First-principles data

Substitutional manganese on the yttrium site in cubic Y2O3 (on the Y site with 6 O neighbours at a mean 2.28 Å, net spin 3 μB at charge +1 and 4 μB at charge 0) was studied in HISS (remark: from an extrapolated curve; such barriers missed their lab check, and real ones can be far lower), where its E_b,n (classical, CC diagram, q = +1 before capture) equals 1.12 eV.
Within r2SCAN, Ba on Hf's site next to Ta on Hf's site in monoclinic HfO2 (space group P21/c) (net spin 0 μB at charge -1 and 1 μB at charge -2) (remark: such barriers missed their lab check, and real ones can be far lower) is found to have an E_b,n (classical, CC diagram, q = -1 before capture) of 0.06 eV.
Within DD-r2SCAN, interstitial N in alpha-Al2O3 (space group R-3c) (net spin 0 μB at charge +3 and 1 μB at charge +2) (remark: the same atoms are lower as another defect; the carrier changes its orbital on the way; such barriers missed their lab check, and real ones can be far lower) is found to have a height of the crossing point above the initial-state minimum in the configuration coordinate diagram, hole capture at q = +2 of 0.05 eV.
Au on Zr's site in monoclinic ZrO2 (space group P21/c) (net spin 0 μB at charge +1 and 1 μB at charge 0) was studied in HISS (remark: one charge is never the lowest (negative U); the carrier changes its orbital on the way; one vibration describes it poorly; the host also self-traps holes; such barriers missed their lab check, and real ones can be far lower), where its height of the crossing point above the initial-state minimum in the configuration coordinate diagram, hole capture at q = 0 equals 0.35 eV.
Substitutional titanium on the gallium site paired with an oxygen vacancy in beta-Ga2O3 (space group C2/m) (on the Ga site with 6 O neighbours at a mean 2.00 Å and the O site with 4 Ga neighbours at a mean 2.01 Å, net spin 1 μB at charge +2 and 0 μB at charge +1, in a metastable form at charge +1) was studied in HISS (remark: one charge is never the lowest (negative U); it has rearranged away from the named sites; the pair isn't bound at some charges; the carrier changes its orbital on the way; one vibration describes it poorly; such barriers missed their lab check, and real ones can be far lower), where its E_b,n (classical, CC diagram, q = +2 before capture) equals 1.18 eV.
Within HSE06, As on Si's site next to C on O's site in alpha-quartz SiO2 (space group P3221) (net spin 0 μB at charge -1 and 1 μB at charge -2, in a metastable form at charge -1) (remark: it has rearranged away from the named sites; one charge is never the lowest (negative U); the pair isn't bound at some charges; the carrier changes its orbital on the way; from an extrapolated curve; such barriers missed their lab check, and real ones can be far lower) is found to have an E_b,n (classical, CC diagram, q = -1 before capture) of 0.37 eV, a non-radiative electron-capture barrier by Marcus theory, starting from charge state -1 of 0.30 eV and a ΔE_b for h⁺ capture (Marcus), initial charge state -2 of 1.84 eV.
Substitutional iron on the titanium site in anatase TiO2 (space group I41/amd) (net spin 4 μB at charge 0 and 5 μB at charge -1) was studied in HSE06 (remark: such barriers missed their lab check, and real ones can be far lower), where its E_b,n (classical, CC diagram, q = 0 before capture) equals 0.38 eV and its non-radiative electron-capture barrier by Marcus theory, starting from charge state 0 equals 0.43 eV.
Substitutional beryllium on the gallium site paired with substitutional magnesium on the gallium site in Ga1 N1 (net spin 1 μB at charge +1 and 0 μB at charge 0) was studied in HISS (remark: one charge is never the lowest (negative U); the spin is unsure; such barriers missed their lab check, and real ones can be far lower), where its E_b,n (classical, CC diagram, q = +1 before capture) equals 1.02 eV, its non-radiative electron-capture barrier by Marcus theory, starting from charge state +1 equals 0.76 eV, its height of the crossing point above the initial-state minimum in the configuration coordinate diagram, hole capture at q = 0 equals 0.04 eV and its ΔE_b for h⁺ capture (Marcus), initial charge state 0 equals 0.03 eV.
In on Ge's site next to N on Ge's site in diamond-cubic Ge (space group Fd-3m) (net spin 0 μB at charge 0 and 1 μB at charge -1) was studied in HSE06 (remark: depends on the cell's size; from an extrapolated curve; such barriers missed their lab check, and real ones can be far lower), where its E_b,n (classical, CC diagram, q = 0 before capture) equals 0.09 eV and its height of the crossing point above the initial-state minimum in the configuration coordinate diagram, hole capture at q = -1 equals 2.10 eV.
Within HSE06, substitutional lanthanum on the hafnium site in ordered Hf0.5Zr0.5O2 (space group Pc) (net spin 3 μB at charge +2 and 2 μB at charge +1) (remark: the same atoms are lower as another defect; the spin is unsure; the host also self-traps holes; such barriers missed their lab check, and real ones can be far lower) is found to have a height of the crossing point above the initial-state minimum in the configuration coordinate diagram, hole capture at q = +1 of 0.10 eV.
Within HSE06, Ti on Si's site next to a vacancy of N in beta-Si3N4 (space group P63/m) (on the N site with 3 Si neighbours at a mean 1.73 Å, net spin 0 μB at charge -1 and 1 μB at charge -2, in a metastable form at charge -2) (remark: such barriers missed their lab check, and real ones can be far lower) is found to have an E_b,n (classical, CC diagram, q = -1 before capture) of 0.36 eV and a non-radiative electron-capture barrier by Marcus theory, starting from charge state -1 of 0.36 eV.
Within r2SCAN, substitutional aluminum on the germanium site in α-quartz GeO2 (space group P3121) (net spin 1 μB at charge 0 and 0 μB at charge -1) (remark: such barriers missed their lab check, and real ones can be far lower) is found to have an E_b,n (classical, CC diagram, q = 0 before capture) of 1.88 eV.
Within HISS, substitutional sulfur on the carbon site paired with nitrogen in an interstitial position in 4H-SiC (on the hexagonal site of C, net spin 1 μB at charge 0 and 0 μB at charge -1, in a metastable form at charge -1) (remark: one charge is never the lowest (negative U); such barriers missed their lab check, and real ones can be far lower) is found to have an E_b,n (classical, CC diagram, q = 0 before capture) of 0.06 eV and a non-radiative electron-capture barrier by Marcus theory, starting from charge state 0 of 0.07 eV.
Within HISS, Zn on Si's site next to Zn on Si's site in diamond cubic Si (space group Fd-3m) (net spin 1 μB at charge -1 and 0 μB at charge -2) (remark: such barriers missed their lab check, and real ones can be far lower) is found to have an E_b,n (classical, CC diagram, q = -1 before capture) of 1.38 eV, a non-radiative electron-capture barrier by Marcus theory, starting from charge state -1 of 1.79 eV and a ΔE_b for h⁺ capture (Marcus), initial charge state -2 of 1.31 eV.
Within HSE06, hydrogen in an interstitial position in zircon (ZrSiO4) (net spin 0 μB at charge +1 and 1 μB at charge 0) (remark: one charge is never the lowest (negative U); from an extrapolated curve; such barriers missed their lab check, and real ones can be far lower) is found to have an E_b,n (classical, CC diagram, q = +1 before capture) of 0.01 eV and a non-radiative electron-capture barrier by Marcus theory, starting from charge state +1 of 0.01 eV.
Ag on Ga's site in zinc-blende GaP (space group F-43m) (net spin 3 μB at charge +1 and 2 μB at charge 0) was studied in r2SCAN (remark: the spin is unsure; a lower electronic state was found; one charge would lose its carrier to a band; such barriers missed their lab check, and real ones can be far lower), where its height of the crossing point above the initial-state minimum in the configuration coordinate diagram, hole capture at q = 0 equals 0.09 eV and its ΔE_b for h⁺ capture (Marcus), initial charge state 0 equals 0.09 eV.